First-principles data

Q: What does r2SCAN+rVV10 give for monoclinic YTaF₈ in P2₁?
A: The volume per atom is 12.8 Å³ per atom.